Calculated properties

## H-covered Si(110) with one adatom bound to each topmost Si, etch step (*Si)(*SiH)2SiH + HF(g) + H2O(g) → (*Si)(*SiH)2SiF + H2(g) + H2O(g) (HF replacing H, with H2O as the proton's relay), 1.25 nm² slab model
transition-state theory on r2SCAN+rVV10 results
remark: this method missed its lab check on barriers
decadic logarithm of the barrier-crossing rate constant in s⁻¹ from the adsorbed state at 25 °C: -8.6
decadic logarithm of the barrier-crossing rate constant in s⁻¹ from the adsorbed state at 250 °C: -0.7
decadic logarithm of the barrier-crossing rate constant in s⁻¹ from the adsorbed state at 600 °C: 3.4

## amorphous SiO₂ surface with an OH density of 4.1 nm⁻², reaction O-H* + O-InMe2* → (O)2InMe* + CH4 (later ligand exchange; following O-H* + InMe3 → O-InMe2* + CH4; the grafted In is bonded to one O of the surface), lateral cell area of 1.45 nm²
transition-state theory on r2SCAN+rVV10 results
remark: this method missed its lab check on barriers; one patch of a glass that a learned potential made
log₁₀ of the first-order rate constant for barrier crossing at 100 °C, in s⁻¹: 1.8
log₁₀ of the first-order rate constant for barrier crossing at 200 °C, in s⁻¹: 4.1
log₁₀ of the first-order rate constant for barrier crossing at 300 °C, in s⁻¹: 5.5
log₁₀ of the first-order rate constant for barrier crossing at 400 °C, in s⁻¹: 6.6